Simulation summary

- LaIr3 (C2/m), neutral Ir-on-La antisite (16-fold site), 36-atom cell, Ir-rich: PET-MAD-S 1.6 (machine-learned potential) formation enthalpy 1.34 eV
- Ni$_{2}$InSb (Pmn2$_{1}$, no. 31), (100) surface plane, 3.8 Å thick: PBE E$_{vac}$ − E$_{F}$ 4.11 eV
- Al$_{2}$S$_{3}$ (aluminum sulfide) (Cc, no. 9), point defect $\mathrm{I_{S}}$ (site 3 of 3), sublattice concentration 1/18: PBE net spin magnetization integrated over the cell 1 μ_B, maximum local spin moment 0.173 μ_B
- GaB3Sb2P2 (Cmm2): LDA maximum zone-centre vibrational frequency of the computational cell 651.4 cm^-1, ΔH$_{mix}$ relative to GaB$_{3}$P$_{4}$ (P-43m) and GaB$_{3}$Sb$_{4}$ (P-43m) 104.9 meV per atom